r2SCAN gives triclinic Na₆Be₈O₁₁ [P1̄] a bulk over shear modulus of 1.92, a longitudinal sound speed of 7.11 km/s, a transverse sound speed of 3.94 km/s, a mean sound speed of 4.39 km/s, a Debye temperature of 601 K and a minimum lattice thermal conductivity of 1.8 W/(m K). r2SCAN gives TmBi2O4I [P4/mmm] an energy of formation of -2.12 eV/atom. r2SCAN predicts that orthorhombic TaNbCo [Fmmm] has an interband ε2 (3 eV) of 22 and an interband ε2 (5 eV) of 13. r2SCAN predicts that rhombohedral Ni₂IrPt [R3̄m] has a sizes of spin moments (with spin-orbit coupling, Ni) of 0.83 μB and a sizes of spin moments (with spin-orbit coupling, Pt) of 0.18 μB.